| Formula | Symmetry | Case | Theory | Remark | Result |
|---|---|---|---|---|---|
| Sc4BiSe3 | Pmmm, #47 | neutral point defect Bi_Se (site 1 of 2), 32-atom supercell | BEEF-vdW | - | electronic density of states near the Fermi level (within about 0.4 eV) 0.598 states/eV per atom |
| LaRh2PtB | P4/mmm, #123 | - | SG4 | - | electronic density of states near the Fermi level (within about 0.4 eV) 0.240 states/eV per atom |
| Rh7Ni2 | P-31m, #162 | point defect Pt_Ni, 1 in every 6 substituted | r2SCAN+rVV10 | - | electronic density of states near the Fermi level (within about 0.4 eV) 1.310 states/eV per atom; spin polarization P close to the Fermi level -0.26 %; maximum local spin moment 0.972 μB |
| Hf4Co7Ge6 | Im-3m | - | r2SCAN+rVV10 | - | electronic density of states near the Fermi level (within about 0.4 eV) 0.485 states/eV per atom |
| CaMgAg5 | I-4m2, #119 | - | r²SCAN | - | electronic density of states near the Fermi level (within about 0.4 eV) 0.343 states/eV per atom |
| La2Au4Al3Si | P-4m2 | Zn substituting for Au (site 1 of 3), 1 in 16 | WC | - | electronic density of states near the Fermi level (within about 0.4 eV) 0.490 states/eV per atom |
| Pd5InGe | P4/mmm, #123 | point defect Ag_Pd (12-fold site), 1 in every 20 substituted | r2SCAN+SOC | - | electronic density of states near the Fermi level (within about 0.4 eV) 0.276 states/eV per atom |
| D022 NbPd3 | I4/mmm, #139 | point defect Au_Pd (site 1 of 2), 1 in every 27 substituted | MS-PBEl | - | electronic density of states near the Fermi level (within about 0.4 eV) 0.478 states/eV per atom |
| Nb2Co3Cu | R-3m | neutral Co-on-Nb antisite, 24-atom cell | r²SCAN | doubtful: the cells may be in different spin or electronic states, so their differences needn't come from the stated change | electronic density of states near the Fermi level (within about 0.4 eV) 0.907 states/eV per atom; cell spin magnetic moment 22.92 μB |
| Ca6Pd5 | C2/m, #12 | - | LDA | - | electronic density of states near the Fermi level (within about 0.4 eV) 0.390 states/eV per atom |
| Mn3FeNi12 | Cmmm, #65 | neutral point defect Fe_Mn (site 2 of 2), 32-atom supercell | HSE06 | - | electronic density of states near the Fermi level (within about 0.4 eV) 0.189 states/eV per atom; spin polarization P close to the Fermi level 2.23 %; cell spin magnetic moment 45.91 μB; maximum local spin moment 3.906 μB |
| ZrTaSe4 | P-3m1, #164 | point defect Bi_Se (next to 3 Ta), 1 in every 16 substituted | HISS | - | electronic density of states near the Fermi level (within about 0.4 eV) 0.287 states/eV per atom |
| PtCo7Si3Ge | Pm, #6 | - | r²SCAN | - | electronic density of states near the Fermi level (within about 0.4 eV) 0.566 states/eV per atom; spin polarization P close to the Fermi level -35.65 %; maximum local spin moment 1.303 μB |
| ZrCu6Ga6 | C2/m | neutral Cu-on-Ga antisite (site 3 of 3), 26-atom cell | r²SCAN | - | electronic density of states near the Fermi level (within about 0.4 eV) 0.277 states/eV per atom |
| Ba2CuO2F2 | I4/mmm, #139 | neutral point defect Ba_Cu, 35-atom supercell | PBEsol | - | electronic density of states near the Fermi level (within about 0.4 eV) 0.089 states/eV per atom |
| Nb6Ta3Mo2Ti | Immm, #71 | - | rMS-RPBEl | - | electronic density of states near the Fermi level (within about 0.4 eV) 1.221 states/eV per atom |